Computed values

At the DFT (PBEsol) level, a Zn-for-Si substitution in CoSi (cobalt monosilicide) (P213, no. 198) (remark: not checked against measurements) shows a relative formation energy of Zn (most stable site = 0) under extreme Co-rich conditions, at which a native defect forms at no energy cost of 0.00 eV, a relative formation energy of Zn (most stable site = 0) under extreme Si-rich conditions, at which a native defect forms at no energy cost of 0.88 eV and a formation energy relative to the most stable Zn site, at the midpoint of the chemical potential range of 0.00 eV.